First-principles data

With optB88-vdW, we obtain for B2 OsSi (under +4.5% shear between [110] and [001]) (remark: without LO-TO splitting) a highest zone-center phonon frequency of 277 cm-1.

Calculations on FeNi3B4 in Pm with PET-OMat-S (machine-learned potential) (remark: without LO-TO splitting) yield a highest zone-center phonon frequency of 769 cm-1.

Calculations on WSnSi in Cmcm with MACE-MPA-0 (machine-learned potential) (remark: without LO-TO splitting) yield a highest zone-center phonon frequency of 289 cm-1.

Calculations on Ce2ZrO6 in I4/mmm with GGA-PBE (remark: without LO-TO splitting) yield a highest zone-center phonon frequency of 595 cm-1.

With MACE-MPA-0 (machine-learned potential), we obtain for NaGa4 in I4/mmm (-1.2% equibiaxial strain in (001)) (remark: without LO-TO splitting) a highest zone-center phonon frequency of 220 cm-1.

With PET-OMat-S (machine-learned potential), we obtain for LaScGaN3 in P3m1 (remark: without LO-TO splitting) a highest zone-center phonon frequency of 567 cm-1.

With GGA-PBE, we obtain for a sheet of WPCl (in-plane strain: +1%, biaxial) (remark: without LO-TO splitting) a highest zone-center phonon frequency of 375 cm-1.

Calculations on ZrPCl in P-4m2 with GGA-PBEsol (remark: without LO-TO splitting) yield a highest zone-center phonon frequency of 324 cm-1.